{"formula": "Se", "sg": "Pm-3m", "xc": "r2SCAN+D4", "remark": "doubtful", "energy relative to the C2/m structure [meV/atom]": 20.36}
{"formula": "fluorite TiO2", "sg": "Fm-3m", "xc": "DFT (PBE)", "energy relative to the C2/m structure [meV/atom]": 305.6}
{"formula": "alpha-Ga2O3", "sg": "R-3c", "xc": "r2SCAN meta-GGA", "remark": "doubtful: it includes the strain energy of another functional's geometry", "energy relative to the C2/m structure [meV/atom]": 11.89}
{"formula": "ilmenite CdSnO3", "sg": "R-3", "xc": "SevenNet-l3i5 (machine-learned potential)", "energy relative to the C2/m structure [meV/atom]": -83.02}